Computed values

- monoclinic GeNi2Si (space group P21/m), Ne_i defect: r2SCAN meta-GGA volume that one added Ne atom takes up 21.1 Å³, change of the cell's net moment with one Ne atom added 0.00 μB
- Cu4Si (space group I4/m), interstitial Ne: r2SCAN meta-GGA volume that one added Ne atom takes up 26.4 Å³, change of the cell's net moment with one Ne atom added 0.00 μB
- orthorhombic ScSi3 (space group Cmcm), Ne_i defect: r2SCAN meta-GGA volume that one added Ne atom takes up 21.3 Å³, change of the cell's net moment with one Ne atom added 0.00 μB
- monoclinic CoGe, Ne_i defect: r2SCAN meta-GGA (remark: with one Co atom pushed out of its site) volume that one added Ne atom takes up 17.3 Å³